monoclinic Au5PdZr6 [C2/m] / DFT (r2SCAN) / Zr 4d contribution to N(E_F) in states per eV per Zr atom: 0.98 / Pd 4d contribution to N(E_F) in states per eV per Pd atom: 0.22 / Au 5d contribution to N(E_F) in states per eV per Au atom: 0.12